Formula	System	Method	Remark	Drop in κ_lat at T = 300 K [%]	Increase in thermal resistivity at 300 K [m K/kW]
4H-silicon carbide	vacant Si lattice site, 4H phase, silicon k position, q = +2, 1×10²⁶ defects/m³, orientation-averaged, no scattering by free electrons or holes	HSE06 (partly with r²SCAN force constants) + T-matrix and Boltzmann transport	the same calculation in r2SCAN missed its lab check on dopants that give free carriers; the defect's scattering is probably a little low; the change in the bonds probably reaches beyond the atoms calculated; rough, as its electronic state depends on the k-points; a lower structure may have been missed; this charge state may not be the stable one	70	5.0